{"formula": "NaInGa₂S₄", "sg": "I4/m, No. 87", "xc": "MS1", "remark": "doubtful: the cell and its end members may not have kept one structure", "E_mix (ref. InGaS₂ and NaGaS₂, both I4/mcm) [meV atom⁻¹]": 74.09}